Computed values

According to LAK on r2SCAN geometries, a Zn atom (bonded to 4 O at 1.89 to 2.19 Å) in underdense amorphous InGaZnO$_{4}$ of density 4.75 g/cm³ (quenched sample no. 3, free of defects) (remark: such values missed their lab check; a learned potential made the glass) has a ⁶⁷Zn quadrupole coupling constant (C_Q) of 38.9 MHz.